Simulation summary

PBEsol predicts that AgRuSr2Si2 [P-4m2, No. 115] (remark: without LO-TO splitting) has an ω_max(Γ) of 321 1/cm. r2SCAN+SOC gives CdZnAg2Au4 [I4/mmm, No. 139] (under uniaxial strain of +3% in the [110] direction) a N(E) within ~0.2 eV of EF of 0.285 states/eV per atom. PBEsol gives diamond (carbon) ([110], [001] shear strain component = +3%) a wavenumber of the lowest-lying optical phonon at the Brillouin zone centre (negative if imaginary) of 1267 1/cm, an orientation-averaged phonon thermal conductivity at room temperature of 2295 W m⁻¹ K⁻¹ and a lattice thermal conductivity (κxx + κyy + κzz)/3 at room temperature with one isotope per element of 3169 W m⁻¹ K⁻¹. Measurements on unstrained C (diamond, Fd-3m) find a thermal conductivity of 2000 W/(m K). SG4 predicts that LiSr2CuO4 [P4/mmm] has a K0 of 99 GPa. r²SCAN predicts that GaB2N2P [I-4m2, No. 119] has a volume per atom of 9.6 A^3/atom. PBEsol gives HgAlInSe4 [I-4] a CBM effective mass of 0.11 m0. PBEsol predicts that CdGeTeO6 [P312] has an elastic stiffness constant C33 of 145.4 GPa, an elastic stiffness constant C44 of 37.56 GPa, a Voigt-Reuss-Hill Poisson ratio ν_VRH of 0.315, a longitudinal wave speed cL in a polycrystal of 5.694 km s⁻¹, a transverse sound velocity vt of the polycrystalline aggregate of 2.961 km s⁻¹ and a ΘD (elastic) of 431.1 K. optB88-vdW gives Ga2AlPO7 [Cm, No. 8] (remark: doubtful: it includes the strain energy of another functional's geometry) a ΔEf of -2.45 eV/atom. HSE06 predicts that beta-PbO2 [P42/mnm] (-1.5% uniaxial strain along [100]) has a computed direct band gap of 0.493 eV, an E_strain of 0.622 meV per atom and an applied uniaxial stress (σ > 0 for tension) of -0.991 GPa. PBEsol gives Nb2W3Ta [Cmm2, No. 35] (constrained to the TaW3Mo2 lattice) a N(E) within ~0.2 eV of EF of 0.619 states/eV per atom, a Drude plasma energy ħω_p averaged over directions of 7.094 eV and a direction-averaged resistivity scaling figure of merit (ρ0λ) of 7.487 10⁻¹⁶ Ω m². PET-OMat-S (machine-learned potential) predicts that Y2Si3N6 [C2/m, No. 12] has a ΔEf of -1.11 eV/atom. LDA predicts that molybdenum diphosphide [Cmc21, No. 36] ((100) plane strained biaxially by +2%) has a volume per atom of 14.6 A^3/atom. LDA gives TiHf3S8 [R-3m, No. 166] a K0 of 51 GPa. MACE-MPA-0 (machine-learned potential) gives Re2S2TeSe [Imm2] a K0 of 84 GPa. rev-vdW-DF2 predicts that Co2LaBSi [I4mm, No. 107] has a N(E) within ~0.4 eV of EF of 0.581 states/eV per atom. r²SCAN gives In2ZnAu2Se4S [Cm, No. 8] (remark: doubtful: this method may have relaxed the cell to another structure than the given one; without LO-TO splitting) an ω_max(Γ) of 314 1/cm.